formula & space group & case & functional & remark & result \\
\hline
clean (110) surface of molybdenum & - & reaction MoO2Cl2 → MoO2Cl2* (between the inhibitors) at a full inhibitor layer of trimethoxy(propyl)silane (bound by Si(nPr)(OMe)3 → SiC5H13O2* + CH2O* + ½ H2; 2.0 per nm²), 1.54 nm² supercell & r2SCAN+rVV10 & not checked against measurements & ΔE, separated reactants → adsorbed products -4.07 eV \\
CH3CNHCH2 adsorbed on Ru(0001) & - & - & rev-vdW-DF2 & - & shortest adsorbate-to-substrate C–Ru bond distance 2.06 Å; shortest adsorbate-to-substrate N–Ru bond distance 2.19 Å; longest carbon-nitrogen bond length in the adsorbate 1.47 Å; r(C–C) within the adsorbate 1.51 Å \\
bond scission of adsorbed CH$_{3}$NHCH that gives CH$_{3}$NHC* and H* on nickel (111) & - & - & harmonic transition-state theory on RPBE//rev-vdW-DF2 & - & log10 of the forward rate constant in s⁻¹ at 200 °C 13.0; log10 of the forward rate constant in s⁻¹ at 300 °C 13.1; log10 of the forward rate constant in s⁻¹ at 400 °C 13.1; log10 of the backward rate constant in site⁻¹ s⁻¹ at 300 °C and unit coverages 4.1 \\
monoclinic (P21/c) HfO2 with Ti on 6.25% of the cation sites & - & clamped to the polar phase's (001) plane at -3% biaxial strain, in its own lowest orientation, one quasi-random Hf30Ti2O64 cell & r2SCAN+rVV10 & - & mean Z* of Ti 5.15 e; mean Z* of Hf 5.18 e; mean Z* of O -2.59 e \\
non-crystalline SiO$_{2}$ & - & reaction Si-O + HBr → Si-Br + H-O of one molecule with one Si-O bond, at a typical Si–O–Si linkage of 128°, breaking bond 1.62 Å, target Si bonded to 4 O, leaving O to 2 Si & PBE0-D3(BJ) on r2SCAN+rVV10 geometries & a learned potential made the glass & theoretical supercell bandgap at the Γ point prior to insertion of the molecule 8.25 eV; theoretical Γ-point band gap of the supercell in the pre-reaction complex 6.72 eV; theoretical Γ-point band gap of the cell at the transition state 6.52 eV; theoretical supercell band gap at Γ in the product state 7.11 eV \\
monoclinic HfO$_{2}$ & P2$_{1}$/c, monoclinic & point defect B$_\text{i}$, charge +2, spin 1/2, about C1 symmetry, nucleus: B with 3 O at 1.44 to 1.48 Å and 3 Hf at 2.60 to 2.71 Å, part of the defect and with the most spin & HSE06 & this charge is never the stable one & atomic spin population (Voronoi partitioning) 0.501 electrons; atomic s spin population ρ$_{s}$ (PAW sphere) 0.062 electrons; site-projected net spin of p character (PAW sphere) 0.208 electrons \\
aqueous cleavage of the Si-O bond of Si(CH2SiH3)(OH)2-OSiH3 (a cluster model of a low-k film or a silane's monolayer) by H3PO4 & - & 3 additional explicit water molecules, 1 M etchant, associative mechanism & PBE0-D3(BJ)/SMD//B3LYP-D4 & this method missed its lab check & Δ‡G at 25 °C (greatest increase from the reactants or any preceding local minimum) 78.4 kJ mol⁻¹; common logarithm of the transition-state theory (TST) rate per bond per second in 1 molar etchant at 25 °C -1.0 \\
surface step SiF(ads) → F(ads) + Si(ads) on NiSi$_{2}$(111) with Si termination & - & - & rev-vdW-DF2 & this method missed its lab check & forward barrier E$_{a}$,fwd, referenced to the adsorbed reactant 0.45 eV \\